compound; symmetry; case; theory; result
Ga2NP; P3m1; -; DFT-LDA; mean atomic volume 15.3 Å^3/atom
wurtzite CuCl; P63mc; +1% biaxial strain in the (0001) plane, other dimensions held; GFN1-xTB (tight binding); lowest zone-center optical phonon frequency (negative if imaginary) 52.64 cm^-1